{"compound": "half-Heusler NiZnSb", "method": "PBE", "occupied Ni d-band width (central 80% of states) [eV]": 2.37}
{"compound": "Zr3TiNi2", "space_group": "Fmm2", "method": "r²SCAN", "occupied Ni d-band width (central 80% of states) [eV]": 2.03}